Simulation summary

r²SCAN predicts that CaLa8S12 (Cc) has a minimum Ca–S interatomic distance of 2.89 Å and a minimum La–S interatomic distance of 2.92 Å.
r²SCAN gives EuMg₂OsH₈ (P-3m1) a minimum Os–H interatomic distance of 1.69 Å, a minimum Mg–H interatomic distance of 1.92 Å and a minimum Eu–H interatomic distance of 2.62 Å.